Calculated properties

Compound & Space group & Case & Functional & Remark & Result \\
\hline
Ga$_2$ZrSn$_4$O$_{13}$ & P2/m, No. 10 & (100) surface plane & r2SCAN & - & specific surface energy 1.22 J m⁻² \\
TiVO$_4$(OH) & P2$_1$/c, No. 14 & - & r2SCAN+U & - & bulk elastic modulus 59 GPa \\
Pb$_2$HfO$_4$ & P4$_2$/mbc, No. 135 & - & r2SCAN & - & formation enthalpy -2.34 eV/atom \\
LiTiV$_2$F$_{15}$ & R3c, No. 161 & - & r2SCAN+U+rVV10 & - & shear modulus G 15 GPa; E 36 GPa \\
Y$_7$TiW$_7$SiO$_{32}$ & P1, No. 1 & - & r2SCAN+U & the magnetic order is undecided & net magnetization 0.06 μB/atom \\
Ca$_2$LaMg$_2$Ge$_2$O$_8$(AsO$_4$) & I4$_1$/acd, No. 142 & ion: Mn2+ & r2SCAN+U, scaled to measurement & - & Mn²⁺ emission energy (r2SCAN+U) 1.56 eV \\
InNHF & P2$_1$2$_1$2$_1$, No. 19 & - & HSE06+D3 & - & computed energy gap 3.48 eV \\
ScAuGe & F-43m, No. 216 & (100) surface plane & r2SCAN & - & E$_{vac}$ − E$_F$ 3.94 eV \\
AgCd$_2$InS$_4$ & P2/m, No. 10 & - & HSE06+D3 & - & formation enthalpy -0.56 eV/atom \\
La$_4$Ga$_4$H & Cm, No. 8 & - & r2SCAN & - & cell volume per atom 25.1 Å³ per atom \\
Zn$_{15}$PdTe$_{15}$ & Pmn2$_1$, No. 31 & - & r2SCAN & - & formation enthalpy -0.49 eV/atom \\
LiCuZnGeO4 & Pc & - & r2SCAN & - & net magnetization 0.00 μB/atom \\